DFT results

orthorhombic Nb3C (space group Pnma)
functional: r2SCAN meta-GGA
calculated density: 8.28 g/cm3
E_compound − E_competing phases: 258 meV per atom
cohesive energy: 6.91 eV atom⁻¹
electronic DOS g(EF): 0.61 per eV per atom

YMg3AsP2 (space group R3m)
functional: r2SCAN+rVV10
calculated density: 3.38 g/cm3
E_compound − E_competing phases: 56 meV per atom
cohesive energy: 3.90 eV atom⁻¹